First-principles data

formula	system	method	remark	⟨ICOHP⟩ of intact Ga–N back bonds, before modification, surface Ga sites taking up 1 added Br [eV]	mean ICOHP of the intact Ga–N back bonds after modification, for surface Ga bonded to 1 added Br [eV]
GaN(10-10) passivated by one OH on each outermost Ga and one H on each outermost N, after replacing 2.0 OH per nm² by Br	lateral cell area of 0.99 nm²	r2SCAN+rVV10	from a provisional projection	-5.52	-5.58